Calculated properties

When a Ni atom (bonded to 8 C) of intact adsorbed NiCp2 on pristine (010) facet of Pnma NiSi (smallest lattice constant b) (0.89 nm⁻² coverage) is calculated with r2SCAN ΔSCF on r2SCAN+rVV10 geometries (remark: not checked against measurements; the thin slab distorts; the surface is metastable, as it has a lower form; partly dissociated, with a bond stretched by over 18%; a charge-transfer final state, so the main line may lie higher; less sure for a transition metal in a compound), the Ni 2p3/2 chemical shift from nickel bonded to 4 C in the free Ni(CO)₄ molecule, vacuum-referenced by adding the adsorbate-free surface's work function is -3.84 eV and the screening contribution to the Ni 2p3/2 binding energy shift with respect to Ni bound to 4 C in gaseous Ni(CO)₄, with the work function of the adsorbate-free surface added is -2.03 eV.
We ran PBEsol ΔSCF on r2SCAN+rVV10 geometries on a Ni atom (in C10H10Ni; bonded to 8 C) of reacted NiCp2 (inserted into a surface Si-Si bond) on Si(100)-(2×1) with two H atoms per dimer, one at each end (0.85 nm⁻² coverage) (remark: not checked against measurements; other products may be lower; less sure for a transition metal in a compound) and found that its ΔEB(Ni 2p3/2) relative to Ni bound to 4 C in Ni(CO)₄(g) is -3.60 eV.